Crystal, System, Theory, Remark, "E_removal (easiest site found, any ligands from the surface) [eV]"
"mixed H/Cl-terminated Ge(110), made from the one-H-per-top-Ge-atom surface by replacing 6.6 H per nm² with Cl", "removal of one surface atom as GeCl2(g), 1.36 nm² cell", r2SCAN+rVV10, not checked against measurements; an upper bound, 2.83